Computed values

Crystal, Space group, Case, Theory, Result
trirutile-type MgTa2O6, -, +0.8% uniaxial strain along [110], rMS-RPBEl, E_strain 0.678 meV atom⁻¹; uniaxial tensile stress (negative in compression) 2.654 GPa
monoclinic SnPtS3Se, "Cm, monoclinic", "+3% uniaxial strain along [001], other dimensions held", r2SCAN+D3(BJ), E_strain 9.175 meV atom⁻¹; uniaxial tensile stress (negative in compression) 4.339 GPa
chalcopyrite AgInSe2, I-42d, "-4.5% uniaxial strain along [110], other dimensions held", r2SCAN meta-GGA, E_strain 13.55 meV atom⁻¹; uniaxial tensile stress (negative in compression) -3.467 GPa
monoclinic RbKSb2S4, "C2, monoclinic", -0.8% biaxial strain in the (001) plane, DFT (PBEsol), E_strain 0.385 meV atom⁻¹; mean biaxial stress (tension positive) -0.259 GPa
Ge3Si7, R3m, -0.75% biaxial strain in the (0001) plane, r2SCAN-L, E_strain 2.061 meV atom⁻¹; mean biaxial stress (tension positive) -1.656 GPa
triclinic CuNb2S5O, "P1, triclinic", +3% uniaxial strain along [010], PET-OMAD-S (machine-learned potential), E_strain 2.845 meV atom⁻¹; uniaxial tensile stress (negative in compression) 1.480 GPa
ScInAl2N4, P-4m2, +0.8% biaxial strain in the (001) plane, vdW-DF-cx, E_strain 0.764 meV atom⁻¹; mean biaxial stress (tension positive) 1.203 GPa
orthorhombic LaInO3, -, -0.75% uniaxial strain along [100], DFT (PBEsol), E_strain 0.367 meV atom⁻¹; uniaxial tensile stress (negative in compression) -1.123 GPa
monoclinic LiSO3F, "C2/m, monoclinic", -0.75% biaxial strain in the (001) plane, r2SCAN+D3(BJ), E_strain 0.262 meV atom⁻¹; mean biaxial stress (tension positive) -0.448 GPa
tetragonal Cs2YbCl4 (cesium ytterbium chloride), "I4/mmm, tetragonal", +1.5% biaxial strain in the (001) plane, DFT (PBEsol), E_strain 2.181 meV atom⁻¹; mean biaxial stress (tension positive) 0.741 GPa
RuPt, P4/mmm, +5.4% shear strain between [100] and [001], MACE-MPA-0 (machine-learned potential), E_strain 26.61 meV atom⁻¹; shear stress τ 10.69 GPa
rhombohedral Na2TiTeO6, "R3, rhombohedral", -1.6% biaxial strain in the (0001) plane, MACE-MPA-0 (machine-learned potential), E_strain 5.534 meV atom⁻¹; mean biaxial stress (tension positive) -4.361 GPa